- V2N in P-31m, dissolved Ru, rich limits set by the pure elements or spontaneous vacancies, ignoring other compounds: optB86b-vdW on r²SCAN geometries (remark: the same calculation in r2SCAN missed its lab check; this route is in doubt) activation energy for V-vacancy-mediated diffusion at equilibrium under V-rich conditions, referenced to the most stable site 5.12 eV, equilibrium activation energy for diffusion by the V vacancy mechanism, relative to its most stable site (N-rich limit) 3.48 eV